| crystal | symmetry | case | functional | remark | result |
|---|---|---|---|---|---|
| Ba1 F6 Os1 | R-3m | (11-20) surface, 11.3 Å film | HISS | - | CBM depth below vacuum 4.61 eV |
| Ba2ThCu2Se5 | C2/m | (010) surface, 6.3 Å film | DFT-PBEsol | doubtful: the gap is so narrow that the bands may be crossed or inverted | calculated band gap 0.14 eV |